DFT results

| Crystal | Symmetry | Method | Formation energy from the elements [eV per atom] |
|---|---|---|---|
| Sc3Pd4Cd | R-3m | r²SCAN | -0.84 |